Computed values

monoclinic TaNb3N4O4 (space group Cm, monoclinic)
functional: DFT-PBEsol
volume: 13.4 Å³ per atom

monoclinic Sn5Ge5Si2 (space group Cm, monoclinic)
functional: DFT-PBEsol
remark: doubtful: it relaxed to a cell whose proportions differ from the given one's by over 8%
density of states within about 0.4 eV of the Fermi level: 0.107 states/eV per atom

D03 Fe3Ga (space group Fm-3m), Hg substituting for Ga, 1 in 8
functional: DFT (LDA)
density of states within about 0.4 eV of the Fermi level: 1.081 states/eV per atom
spin polarisation near the Fermi level: -12.22 %
net spin moment of the cell: 45.55 μB
largest spin moment on one atom: 2.383 μB

MgYPt2, (110) film, about 7 Å thick, with Al for the outermost Mg
functional: DFT-HSE06
remark: doubtful
work function: 3.69 eV

tetragonal Ti3WZn2 (space group P4/mmm, tetragonal), Au_{Zn}, 1 in 8
functional: DFT-PBEsol
density of states within about 0.4 eV of the Fermi level: 0.881 states/eV per atom

hexagonal CaAg4Al6 (space group P-6m2, hexagonal), Cd_{Ag} (9-fold site), 1 in 12
functional: DFT-PBEsol
density of states within about 0.4 eV of the Fermi level: 0.303 states/eV per atom

monoclinic Hg3SSe2 (space group Cc, monoclinic), Zn_{Hg} (site 3 of 3), 1 in 18
functional: DFT-r2SCAN
substitution energy: -1.17 eV

ZrI2, V_{Zr}^× in a sheet, 36-atom cell
functional: DFT-PBEsol
height between the outermost atoms: 4.414 Å
mean outward shift of the defect site's first shell of neighbours: -0.024 Å
largest shift of a host atom: 0.457 Å

Fe2Co2Ge, (0001) film, about 12 Å thick (on the ordered crystal's own axes), with Mn for the outermost Fe
functional: DFT-PBEsol
work function: 4.01 eV

Ba3LaRu2O9 (space group P63/mmc)
functional: DFT-r2SCAN
calculated widest gap near the Fermi level: 0.520 eV
calculated gap between filled and empty levels: 0.000 eV

tetragonal Ca2Ir4ZnGa3 (space group P-4m2, tetragonal)
functional: r²SCAN-L
remark: doubtful: it includes the strain energy of another functional's geometry
formation energy: -0.59 eV per atom

orthorhombic Rb4O8ICl3 (space group Imm2, orthorhombic)
functional: MACE-MPA-0 (machine-learned potential)
bulk modulus: 17 GPa

Sn3Te2S2 (space group C2/m)
functional: DFT (LDA)
remark: doubtful: it includes the strain energy of another functional's geometry
formation energy: -0.36 eV per atom

rhombohedral Pd2Se3 (space group R-3c, rhombohedral)
functional: OFR2
density of states within about 0.4 eV of the Fermi level: 0.501 states/eV per atom

rhombohedral MgSe (space group R3m, rhombohedral), I_{Se} (site 3 of 3), 1 in 12
functional: r²SCAN+D3(BJ)
net spin moment of the cell: 1 μB
largest spin moment on one atom: 0.030 μB

Sr2SnO4 (space group P42/ncm)
functional: r²SCAN+rVV10
formation energy: -2.72 eV per atom

monoclinic MgHgS2(010) surface (space group Cm, monoclinic), 3.8 Å film
functional: PET-OMAD-S (machine-learned potential)
surface energy: 0.34 J/m²

TlInF3 (space group C2/m)
functional: PET-MAD-S 1.6 (machine-learned potential)
volume: 18.4 Å³ per atom

tetragonal Hf4GeSi (space group I422, tetragonal), V_{Hf}^×, 24-atom cell, from the pure elements
functional: SCAN+rVV10
remark: doubtful: it includes the strain energy of another functional's geometry
formation energy: 4.64 eV

MgZnSSe (space group Cm), Cu substituting for Zn (next to 1 S and 3 Se), 1 in 8
functional: DFT-HSE06
remark: doubtful: it includes the strain energy of another functional's geometry
substitution energy: 2.15 eV

scheelite-type CaMoO4, N_{O}, 12.5% N
functional: vdW-DF
net spin moment of the cell: 1 μB
largest spin moment on one atom: 0.639 μB

monoclinic Al8P5BiAs2 (space group Pm, monoclinic)
functional: MACE-MPA-0 (machine-learned potential)
bulk modulus: 85 GPa

monoclinic In3AsSb2(100) surface (space group C2/m, monoclinic), 9.1 Å film
functional: SG4
work function: 4.20 eV

monoclinic Ge3Si3N8 (space group Cc, monoclinic)
functional: revPBE0
volume: 11.5 Å³ per atom

monoclinic In5Sn2Bi4 (space group P2/m, monoclinic), V_{In}^× (site 3 of 3), 33-atom cell
functional: DFT-r2SCAN
density of states within about 0.4 eV of the Fermi level: 0.463 states/eV per atom

rhombohedral InRhF6 (space group R-3, rhombohedral), Mn_{Rh}, 1 in 4
functional: DFT-HSE06
remark: doubtful: it includes the strain energy of another functional's geometry
substitution energy: -3.32 eV

orthorhombic HfTi2SiO8 (space group Cmmm, orthorhombic)
functional: DFT-r2SCAN
onset of strong absorption (10 per μm): 3.375 eV
reflectance at 589 nm: 18.05 %
refractive index at 589 nm: 2.478
extinction coefficient at 589 nm: 0.000
refractive index at 193 nm: 2.475
extinction coefficient at 193 nm: 0.978

tetragonal Ti2Ru3Ga (space group P4/mmm, tetragonal), V_{Ru}^× (next to 8 Ti), 24-atom cell, from the pure elements
functional: DFT-PBEsol
formation energy: 3.06 eV

Mg2SeTe (space group R-3m), (11-20) surface, 10.0 Å film
functional: DFT-r2SCAN
ionization energy: 4.90 eV

tetragonal HfNb4N5(100) surface (space group I4/m, tetragonal), 7.0 Å film
functional: r²SCAN+SOC
surface energy: 1.96 J/m²

Ta2Nb5 (space group R-3m), (0001) surface, 13.3 Å film
functional: DFT-PBEsol
density of states within about 0.2 eV of the Fermi level: 1.212 states/eV per atom

trigonal Cr2NbMoN4(11-20) surface (space group P3m1, trigonal), 4.2 Å film
functional: DFT-PBEsol
work function: 4.04 eV